ordered Ga0.25Al0.75P (No. 215), N_i, chemically ordered alloy / DFT (r2SCAN) / nearest-neighbour N–P distance, charge state +2 1.65 angstrom / nearest-neighbour N–P distance, charge state 0 1.66 angstrom / nearest-neighbour N–P distance, charge state -1 1.71 angstrom